Simulation summary

permingeatite (Cu3SbSe4), (112) facet | r²SCAN (remark: on the Cu3Sb side of (112), O next to Sb, H to Se) | DFT-r2SCAN reaction barrier for H2O dissociation starting from the free molecule and clean surface: 0.98 eV | r2SCAN E_act for H2O_ads dissociation: 1.27 eV | r²SCAN transition state energy for dissociative chemisorption of H2O: 0.98 eV
chromium arsenide (P6_3/mmc), (10-10) facet | r²SCAN (remark: on (10−10), with the saddle 0.73 eV below the gas) | DFT-r2SCAN reaction barrier for H2O dissociation starting from the free molecule and clean surface: 0.00 eV